Calculated properties

Compound & Space group & Theory & Formation energy [eV/atom] \\
\hline
LiGeBO4 & I-4 & r²SCAN & -2.2 \\